Calculated properties

first-order saddle point along the gas-phase silylation pathway from CoCl2 + SiHCl3 to Co(SiCl3)Cl + HCl, 2S+1 = 4 by ωB97X-D3(BJ) → net spin population (α − β) on the first reactant moiety 2.76
transition state for the gas-phase abstraction reaction Al(CH3)2Cl + O → Al(CH2)(CH3)Cl + OH, triplet channel by ωB97X-D3(BJ) → net spin population (α − β) on the first reactant moiety 1.39